Simulation summary

At the PBEsol on HSE06 geometries level, an O vacancy with added 2 H (charge +4; 1.1 Å into the amorphous Al2O3 from the interface; nearest its centre are O at 1.2 Å, Al at 1.5 Å and H at 1.8 Å) in a stack of bilayer of a-Al2O3 on top of a-InGa3Zn2O8 (remark: atoms' shifts narrowly missed their lab check; one small model of the interface; includes a wider rearrangement of the stack; atoms move off their sites; the passivant doesn't stay bonded at the defect) shows an initial-state Zn 2p binding-energy shift caused by the defect (one atom 2.8 Å from the defect's centre) of 1.24 eV, an initial-state O 1s binding-energy shift caused by the defect (one atom 3.4 Å from the defect's centre, the lower in value of 2 sorts there) of 0.79 eV, an initial-state O 1s binding-energy shift caused by the defect (one atom 3.4 Å from the defect's centre, the higher in value of 2 sorts there) of 2.63 eV, an initial-state Al 2p binding-energy shift caused by the defect (one atom 3.4 Å from the defect's centre) of 0.59 eV, an initial-state O 1s binding-energy shift caused by the defect (one atom 3.5 Å from the defect's centre) of 0.75 eV and an initial-state Al 2p binding-energy shift caused by the defect (one atom 3.5 Å from the defect's centre) of 0.29 eV. At the rev-vdW-DF2 level, the reaction Ti(CH3)2Cp2* → Ti(cyclo[CCHCHCHCH])(CH3)2(Cp)* + H* on Si-terminated C54-TiSi2(111) (remark: this method puts whole depositions too far uphill) shows a reaction energy (each species adsorbed separately) of -0.26 eV. According to r2SCAN, a Ga atom (bonded to 4 O; 3.98 Å from the defect) at an O vacancy (charge 0; the missing O was bonded to 4 Ga; nearest metals Ga at 1.8 Å, Ga at 2.1 Å, Ga at 2.3 Å, Ga at 2.3 Å and Ga at 3.2 Å) in amorphous In-Ga oxide (In:Ga = 1:2) (remark: not checked against measurements; a learned potential made the glass; with the core hole its sign may differ) has an initial-state Ga 1s binding-energy shift (relative to its element's mean in the defect-free film) of 0.23 eV and an initial-state Ga 1s binding-energy shift (relative to the same atom without the defect) of 0.24 eV. According to transition-state theory on rev-vdW-DF2//r2SCAN+rVV10, phenylphosphonic acid adsorbed on methylated amorphous SiO2 with 2.8 Si-CH3/nm² and 1.4 OH/nm² (model of SiOCH) (1.45 nm² cell, gas at 10 Pa) (remark: not checked against measurements; one patch of a glass that a learned potential made; the slab may have a lower form) has a log10 of the equilibrium fractional coverage by the intact molecule, ignoring reactions (250 °C) of -3.1. At the HSE06//r2SCAN+rVV10 level, the reaction H(surface) + HCl(g) → Cl(surface) + H2(g) on H-passivated Si(111) (one H per top Si atom) in which 2.6 H/nm² have been swapped for Cl (1.15 nm² cell) (remark: r2SCAN+rVV10 missed its lab check on metals) shows a mean reaction energy (from zero up to this coverage) of -0.66 eV and a mean reaction energy (from 0.9 per nm² up to this coverage) of -0.65 eV. At the rev-vdW-DF2 level, Al(CH3)Cl2* → AlCl2* + CH3* on Al/Co-terminated CoAl(110) shows a Al-C distance in the transition state (breaking bond) of 2.26 Å, a magnitude of the transition state's imaginary frequency (rigid slab) of 128 cm-1, a net Bader charge on the adsorbate in the transition state of -0.14 e and a zero-point correction to the forward barrier of -0.03 eV. According to ωB97M(2)//PBE0-D3(BJ), the gas-phase reaction AlEt2Cl + HF → AlEtFCl + C2H6 has a reaction enthalpy at 298 K of -189.2 kJ/mol. At the r2SCAN+rVV10 level, a 5-atom silver cluster supported on hydroxylated α-Al2O3(0001) bearing 15.3 bridging OH per square nanometre (lowest form found, unreacted with the surface) (remark: this method missed its lab check) shows a binding energy per atom against isolated adatoms (positive if bound) of 1.10 eV, an energy to detach one atom as an isolated adatom of 1.38 eV, an energy per atom relative to the bulk metal of 1.43 eV, a binding energy per atom against free atoms (positive if bound) of 1.74 eV and an energy to split into adsorbed clusters of 3 and 2 atoms of 1.50 eV. According to B2GP-PLYP-D3(BJ)//ωB97X-D3(BJ), the O-loss channel forming CHF2⁻ in DEA to gaseous CHF2O (parent molecule: difluoromethoxy radical) (remark: not checked against measurements) has a thermochemical threshold energy at 0 K of 3.51 eV. At the r2SCAN level, an O atom (bonded to 2 In and 2 Zn; 2.47 Å from the defect) at interstitial H (charge +1; as a hydroxyl; nearest metals Zn at 2.3 Å, In at 2.6 Å, In at 2.7 Å, In at 2.7 Å and Zn at 3.0 Å) in In-Ga-Zn oxide (amorphous, 5:1:3 metal atomic ratio) (remark: such values missed their lab check; a learned potential made the glass) shows a quadrupole coupling C_Q of ¹⁷O of 1.40 MHz and a field-gradient asymmetry η of 0.65. At the rev-vdW-DF2 level, BH adsorbed on Mo(111) (1.2 nm² cell) shows a work function (0.8 per nm²) of 4.30 eV, a mean Bader charge per adsorbate (0.8 per nm²) of -0.76 e, a work function (5.8 per nm²) of 4.66 eV, a mean Bader charge per adsorbate (5.8 per nm²) of -0.67 e, a work function (8.3 per nm²) of 4.76 eV and a mean Bader charge per adsorbate (8.3 per nm²) of -0.65 e. According to rev-vdW-DF2, an ordered monolayer of the phosphonic acid C18H39O3P (R-PO(OH)2 → RPO3* + H2, R = octadecyl) on bare (111)-oriented copper surface (4.55 molecules per nm², 1 per cell) (remark: not checked against measurements) has a reaction energy per molecule (from the uncoated surface and the gas, negative if favourable) of -2.07 eV, a reaction energy per area (from the uncoated surface and the gas, negative if favourable) of -9.4 eV/nm² and a work function of the uncoated surface of 5.08 eV.